Relaxed structures from a DFT study of interstitial O near the interface of amorphous La2O3 on amorphous SiO2

They can include metastable forms and reference structures, such as a clean host or a free molecule. Learned potentials proposed many of the starting structures, and made any amorphous part.

A periodic cell (La72O249Si70, charge -2), relaxed in HSE06:
391
Lattice="11 11 0 -11 11 0 0 0 26.0342" pbc="T T T"
Si 1.359 3.965 0.035
O 1.361 16.444 0.026
La -6.125 10.448 0.133
La 4.952 10.489 0.096
Si 1.352 14.868 0.136
O 5.674 8.144 0.219
O -5.364 8.111 0.285
O 0.994 8.271 0.308
O 0.963 19.186 0.325
La -9.662 11.946 0.433
La 1.327 11.864 0.5
O -3.602 10.772 0.599
O 7.426 10.834 0.568
La -2.26 3.096 0.79
O 0.11 3.313 0.818
O 2.712 3.423 0.82
O -1.034 11.398 0.833
O 9.983 11.463 0.8
La -2.307 14.01 0.804
La -0.662 6.554 0.923
O 0.092 14.221 0.911
O 2.704 14.3 0.906
La -0.682 17.49 0.995
O -8.021 10.528 1.094
O 3.066 10.558 1.093
La 2.839 7.114 1.396
La 2.806 18.043 1.443
O -4.905 14.343 1.532
O 6.116 14.317 1.544
O -2.178 5.012 2.239
O -2.212 15.921 2.241
O -5.645 10.645 2.443
O 5.445 10.677 2.431
O -1.558 8.297 2.501
La 7.254 9.047 2.532
O -1.57 19.171 2.525
O 0.934 6.286 2.59
La -3.826 9.027 2.584
O 0.864 17.286 2.708
La -4.533 5.387 2.759
O -9.712 12.084 2.836
O -2.473 13.004 2.849
O 8.634 13.125 2.831
O 4.097 5.724 2.887
La -4.532 16.352 2.853
O 4.087 16.677 2.934
O 1.264 11.854 2.978
La 2.631 3.925 3.339
O -7.919 8.353 3.304
O 3.064 8.423 3.291
La -0.951 10.985 3.281
La 10.127 11.161 3.254
La -4.749 12.626 3.37
La 2.757 14.821 3.418
La -7.994 10.631 3.505
La 3.237 10.702 3.474
La 6.441 12.614 3.471
O 6.422 7.496 4.046
O -4.629 7.467 4.066
O -7.01 13.323 4.122
O 4.108 13.181 4.163
La -0.077 7.471 4.291
O 8.001 10.255 4.342
La -1.446 14.85 4.252
La -1.558 3.891 4.373
La -0.064 18.601 4.355
O -3.058 10.126 4.471
O 6.875 15.101 4.473
O -4.098 15.051 4.573
O 0.6 20.887 4.601
O 0.885 3.878 4.927
La 4.026 7.186 4.924
O 0.136 9.695 4.924
O 0.941 14.673 4.883
O -0.869 1.664 5.002
La -7.006 7.118 4.969
O -0.911 12.604 5.009
O 3.617 4.959 5.581
O -1.461 6 5.597
O 3.549 15.864 5.603
O -1.245 16.789 5.632
O -4.678 12.412 5.659
La 1.306 1.639 5.785
La 1.19 12.499 5.777
O 6.674 12.608 5.753
O 1.737 7.353 5.963
O 2.92 10.7 5.957
O -7.979 10.784 6.004
O 1.74 18.334 6.004
La 7.475 8.437 6.115
La -3.57 8.379 6.165
La -5.751 14.38 6.172
La 5.366 14.465 6.197
La -2.592 11.855 6.379
La 8.681 11.78 6.557
La 1.613 5.183 6.846
O 5.198 8.167 6.823
La 1.432 16.121 6.77
O -5.753 8.077 6.893
O -1.252 19.901 6.922
La 1.303 9.404 6.996
La 1.152 20.491 6.966
O -0.005 0.69 7.541
O -2.122 3.085 7.532
O -3.646 10.235 7.63
O 7.249 10.211 7.621
La -6.235 10.452 7.649
O -2.277 13.944 7.574
O 1.805 2.916 7.657
O -0.389 11.153 7.716
O 1.505 13.753 7.696
La 4.831 10.432 7.769
La -2.314 16.392 7.783
La -2.162 5.577 7.889
O -4.723 4.888 8.034
O -2.182 7.88 8.002
O -4.793 15.65 8.084
O -5.974 12.825 8.29
O 5.01 12.977 8.251
O -3.331 18.386 8.408
O -0.001 5.227 8.597
O -8.286 9.668 8.643
O -0.139 16.155 8.568
O 2.768 9.801 8.656
O 2.883 16.356 8.807
O 3.034 5.456 8.897
La 5.208 6.774 8.931
La -0.267 2.639 8.999
La -6.206 6.741 9.033
La 8.986 9.189 9.099
La -0.419 13.694 9.129
La -1.656 9.811 9.195
La -3.971 13.705 9.246
La 7.095 13.866 9.156
La 3.176 13.888 9.337
La -7.672 14.006 9.383
O -5.857 9.1 9.828
O 5.18 9.088 9.82
O 8.928 12.351 9.908
O -2.512 4.514 10.136
O -2.071 12.254 10.079
O -2.488 15.358 10.123
La 1.101 17 10.414
O -0.273 19.162 10.445
La 1.27 5.989 10.458
O 0.192 8.682 10.555
O 1.265 3.612 10.66
O 1.108 14.619 10.703
La -8.011 9.8 10.828
O -8.262 12.176 10.845
O 2.576 12.177 10.844
La 2.719 9.709 10.878
O -4.91 6.534 11.102
O 3.15 18.199 11.11
O 6.102 6.541 11.203
O 3.084 7.303 11.366
O -2.489 9.777 11.44
O 8.394 9.76 11.405
O 6.507 13.336 11.484
O 4.146 14.748 11.48
O -4.473 13.333 11.592
O -6.809 14.772 11.59
La -4.585 8.786 11.663
La 6.278 8.83 11.753
La -2.996 5.287 12.106
La 8.577 12.107 12.062
La -2.978 16.286 12.065
La -2.447 12.111 12.26
Si 5.377 14.104 12.341
O -6.054 10.505 12.415
La 2.041 2.521 12.5
O 4.711 10.455 12.48
La 1.981 13.531 12.511
Si -5.581 14.128 12.45
O -0.305 6.228 12.615
La -0.809 19.659 12.604
La -0.695 8.719 12.653
La 4.237 17.038 12.728
O -0.353 17.17 12.668
La 4.26 6.053 12.802
O 0.029 1.44 12.928
O -9.476 9.624 12.953
O 1.493 9.758 13.113
O 0.01 12.454 13.084
O 5.988 15.369 13.131
O -2.184 3.308 13.219
O 1.93 4.952 13.226
O -4.944 15.386 13.218
O 1.944 15.981 13.215
O -2.807 7.559 13.348
O 4.598 13.03 13.335
O -2.168 14.338 13.264
O -6.365 13.037 13.419
O -2.825 18.543 13.393
Si -6.233 11.427 13.696
Si 4.678 11.441 13.723
Si 0.567 5.577 13.817
Si 0.57 16.548 13.842
O -5.31 7.641 13.862
O 9.497 10.679 13.908
O 5.676 7.659 13.962
O -1.497 10.661 14.039
Si -0.399 0.756 14.342
Si -8.973 10.128 14.386
O -7.679 11.124 14.372
Si 2.015 10.215 14.548
O 3.285 11.24 14.542
Si -0.419 11.761 14.493
Si -3.866 7.689 14.572
Si 7.136 7.714 14.629
O 6.033 11.28 14.63
Si -1.56 3.443 14.685
O -0.313 4.501 14.67
O -4.912 11.282 14.657
Si -1.556 14.463 14.737
O -0.238 15.428 14.711
O 0.959 6.797 14.892
O 0.945 17.76 14.92
O -10.134 11.034 15.102
O -1.01 2.007 15.234
O -8.502 8.839 15.267
O 0.837 11.077 15.297
O -1.107 13.008 15.335
O 3.523 6.344 15.421
O 2.499 8.884 15.361
O -3.661 9.079 15.408
O 7.371 9.137 15.4
O 3.53 17.319 15.405
O -2.735 4.012 15.684
O -3.56 6.519 15.665
Si 2.222 7.348 15.726
O -2.713 15.096 15.707
Si 2.228 18.323 15.708
O -3.552 17.596 15.771
Si -4.286 10.464 15.912
Si 6.711 10.511 15.888
O 5.651 15.731 16.192
O -5.338 15.773 16.208
Si -3.744 5.083 16.35
Si -3.737 16.134 16.394
Si 4.25 5.432 16.605
O 7.822 11.449 16.609
Si 4.244 16.4 16.59
O -3.177 11.35 16.698
O -5.52 10.196 16.924
O 3.14 4.319 16.988
O 5.53 10.228 16.958
O 3.126 15.292 16.974
O 2.082 7.327 17.345
O 2.099 18.345 17.325
O 0.983 2.914 17.731
O 1.003 13.841 17.741
O 4.488 6.444 17.844
O 4.482 17.41 17.834
O -3.378 5.141 17.945
Si -2.696 12.127 18.024
Si 8.303 12.156 17.972
O -3.382 16.141 17.991
O -1.092 1.352 18.079
O -1.088 12.3 18.136
Si 2.395 3.54 18.189
O -3.399 13.576 18.178
O 7.579 13.584 18.201
Si 2.397 14.517 18.189
Si 3.327 7.446 18.388
Si 3.333 18.423 18.384
O -7.083 8.899 18.543
O 3.904 8.928 18.519
Si -5.805 9.862 18.466
Si 5.202 9.872 18.486
O -7.595 13.357 18.611
O 3.435 13.374 18.649
Si -0.234 2.555 18.742
Si -0.221 13.521 18.756
O -1.226 3.829 18.917
Si -2.846 3.938 18.889
O -1.2 14.81 18.882
Si -2.819 14.919 18.888
O -4.48 9.146 19.104
O 6.494 9.127 19.163
O 7.878 11.294 19.25
O -6.161 11.224 19.264
O 4.845 11.226 19.297
O -3.146 11.343 19.349
O 1.989 4.523 19.42
O 1.958 15.519 19.393
O 2.853 6.949 19.821
Si -7.217 12.316 19.782
Si 3.788 12.316 19.814
O 2.842 17.927 19.812
Si -3.391 9.922 20.028
Si 7.628 9.924 20.017
O 0.378 2.162 20.196
O -1.942 9.222 20.238
O 9.069 9.213 20.241
O 0.379 13.17 20.226
O -8.545 11.553 20.293
O 2.451 11.558 20.306
O -3.356 4.083 20.413
O -3.293 15.035 20.425
Si 2.534 5.55 20.542
Si 2.5 16.531 20.53
O -6.563 13.207 20.966
O 4.426 13.187 21.022
O 3.894 4.866 21.072
Si -9.881 12.024 21.091
Si 1.119 12.024 21.112
O 3.845 15.833 21.074
O 0.319 8.21 21.206
O 0.078 10.806 21.174
O 0.346 19.216 21.206
O 0.073 21.81 21.176
Si -0.734 9.428 21.324
Si -0.722 20.42 21.327
O -4.147 10.171 21.42
O 6.929 10.275 21.418
O 1.523 5.96 21.748
O 1.489 16.942 21.735
Si -6.559 14.566 21.839
Si 4.402 14.559 21.875
Si -3.543 3.846 21.997
Si -3.495 14.82 22.009
Si 1.356 7.518 22.245
O 2.866 8.149 22.2
O 2.873 19.097 22.232
O -5.079 14.887 22.34
Si 1.351 18.495 22.256
O 5.881 14.91 22.36
O -9.36 12.593 22.512
O 1.634 12.583 22.54
O -2.964 13.368 22.52
O 7.999 13.39 22.487
O -2.843 5.019 22.831
O -1.457 9.467 22.752
O -2.807 16.003 22.841
O -1.434 20.425 22.758
Si -4.698 10.12 22.904
Si 6.331 10.155 22.88
O 4.778 9.737 22.974
O -6.247 9.704 23.053
O -7.462 14.361 23.159
O 3.498 14.364 23.198
Si 3.887 8.445 23.399
Si -7.13 8.399 23.451
O -4.634 11.578 23.59
O 6.373 11.591 23.619
O 0.857 7.825 23.743
O 7.178 9.074 23.723
O -6.111 7.215 23.826
O 4.907 7.26 23.766
O -3.831 9.063 23.754
Si -8.526 13.249 23.751
Si 2.464 13.22 23.793
O 0.845 18.783 23.755
O -2.002 7.169 23.928
Si -2.247 8.74 23.931
Si -3.45 12.664 23.913
Si 7.556 12.695 23.9
Si -2.245 19.736 23.945
O -2.024 18.16 24.006
Si -2.687 5.736 24.274
Si -2.696 16.707 24.298
O 1.393 3.087 24.631
O -2.226 11.855 24.61
O 8.804 11.892 24.56
O 0.974 10.405 24.723
O 1.38 14.015 24.715
O -7.956 8.725 24.812
O 3.071 8.78 24.767
O -10.049 10.355 24.752
O -7.638 12.388 24.78
O 3.39 12.367 24.793
Si 1.37 8.897 24.922
O -4.028 13.728 24.941
O 6.991 13.76 24.933
O -4.119 6.046 24.994
O -4.165 16.994 24.956
Si 1.341 19.848 24.957
O -1.783 4.999 25.334
Si -5.498 6.852 25.312
Si 5.499 6.88 25.258
O -1.801 9.311 25.366
O 9.194 9.349 25.364
O -1.822 15.953 25.372
La -6.15 14.56 25.738
La 4.848 14.486 25.78
O 1.346 5.54 25.936
O 4.498 5.831 25.95
Si -2.173 10.815 25.909
Si 8.851 10.872 25.872
O 4.549 16.765 26.017
